Calculated properties

compound, symmetry, case, functional, result
Pt1 Se6 Sn2, "P3̄1m, no. 162", "two-dimensional structure, 2L", HSEsol, calculated Eg 1.89 eV
Ba2Pd6CuP, R-3m, "Ag substituting for Cu, 1 in 4", HSE06, substitution energy E_sub 0.60 eV